| crystal | case | method | remark | equilibrium charge state for EF = E_VBM of a-InGaZnO4 [e] | stable charge state with the Fermi level at the conduction band minimum of a-InGaZnO4 [e] |
|---|---|---|---|---|---|
| oxygen-vacancy–nitrogen complex near the amorphous SiO2/amorphous InGaZnO4 interface (model no. 2) | 2.3 Å into the a-InGaZnO4 from interface 1 | TASK | one site in one model; shallow levels aren't counted; includes a wider rearrangement of the stack | 3 | -1 |
| Al-on-Ga substitutional defect near the amorphous Al2O3/amorphous InGaZnO4 heterointerface | 2.2 Å into the a-InGaZnO4 from interface 1 | TASK | one site in one model; shallow levels aren't counted; includes a wider rearrangement of the stack | 2 | 0.00 |
| O interstitial near the amorphous HfO2/amorphous InGaZnO4 interface | 1.8 Å into the amorphous HfO2 from interface 1, bonded to 3 Hf at charge +2, bonded to 1 Ga + 2 Hf + 1 In at charge -2 | r2SCAN | one site in one model; shallow levels aren't counted; a charge that is stable in HSE06 wasn't tried in r2SCAN; the defect moves or rebonds away from this site; its depth differs with its charge | 0.00 | -2 |